Calculated properties

When Ir3 cluster on H-terminated Si(111) (one H per top Si atom) (lowest-energy configuration found, surface reaction allowed) is calculated with r2SCAN+rVV10 (remark: this method missed its lab check; it reacts with the surface, and a lower structure may well be missing), the binding energy per atom against isolated adatoms (positive if bound) is 1.08 eV. When Nb_3 cluster on TiN(111) with NH at 100% of the next-layer N sites (minimum-energy configuration found, non-reacted with the surface) is calculated with RPBE (remark: the same calculation in r2SCAN+rVV10 missed its lab check; rests on an intact structure that is metastable against reacting with the surface; an idealized termination), the binding energy per atom against isolated adatoms (positive if bound) is 0.26 eV, the energy to detach one atom as an isolated adatom is 0.49 eV, the energy per atom relative to the bulk metal is 1.90 eV and the binding energy per atom against free atoms (positive if bound) is 4.48 eV.